First-principles data

Within GGA-PBE, HfWO4 (Pmn21, #31) (ε_biax = +2.4% in the (001) plane, all other strains zero) is found to have an electronic density of states near the Fermi level (within about 0.4 eV) of 0.408 states/eV per atom and an average of the two in-plane principal stresses (tension taken as positive) of 10.81 GPa.